Simulation summary

compound & space group & method & screening wavenumber [Å⁻¹] \\
\hline
LiGaGe2N4 & I-4 & a fit to the RPA's screening (on r2SCAN's bands) & 1.41 \\
LaSiBO$_{5}$ stillwellite & P3$_{1}$, #144 & a fit to the RPA's screening (on r2SCAN's bands) & 1.44 \\
Hf1 Ra1 Se3 & Pnma, #62 & a fit to the RPA's screening (on r2SCAN's bands) & 1.20 \\
Zn2GeSiAs4 & I-4 & a fit to the RPA's screening (on r2SCAN's bands) & 1.21 \\
silver indium ditelluride & I$\bar{4}$2d, #122 & a fit to the RPA's screening (on r2SCAN's bands) & 1.13 \\
B17PN18 & P3m1 & a fit to the RPA's screening (on r2SCAN's bands) & 1.36 \\
cadmium dichloride & P$\bar{3}$m1, #164 & a fit to the RPA's screening (on r2SCAN's bands) & 1.32 \\
As2 Cd2 Te1 & P222$_{1}$, #17 & a fit to the RPA's screening (on r2SCAN's bands) & 1.13 \\
clinopyroxene zinc metasilicate & C2/c, #15 & a fit to the RPA's screening (on r2SCAN's bands) & 1.43 \\
Bi1 Li1 Se2 & R$\bar{3}$m, #166 & a fit to the RPA's screening (on r2SCAN's bands) & 1.18 \\
Be1 N2 W1 & P6$_{3}$mc, #186 & a fit to the RPA's screening (on r2SCAN's bands) & 1.51 \\
stannous sulfide & R3, #146 & a fit to the RPA's screening (on r2SCAN's bands) & 1.20 \\
C4 N8 O12 Se1 Te1 Y12 & P$\bar{3}$m1, #164 & a fit to the RPA's screening (on r2SCAN's bands) & 1.34 \\
Nb8 O39 Sn4 W5 & P4, #75 & a fit to the RPA's screening (on r2SCAN's bands) & 1.29 \\
Ba1 Te4 Y2 & Pnma, #62 & a fit to the RPA's screening (on r2SCAN's bands) & 1.18 \\
Sc3AlO6 & R-3 & a fit to the RPA's screening (on r2SCAN's bands) & 1.45 \\
Bi3 Ga1 O6 & Cmc2$_{1}$, #36 & a fit to the RPA's screening (on r2SCAN's bands) & 1.31 \\
ordered W$_{0.5}$Mo$_{0.5}$O$_{3}$ & Pmn2$_{1}$, #31 & a fit to the RPA's screening (on r2SCAN's bands) & 1.37 \\
Ba1 S4 W1 & I4$_{1}$/acd, #142 & a fit to the RPA's screening (on r2SCAN's bands) & 1.19 \\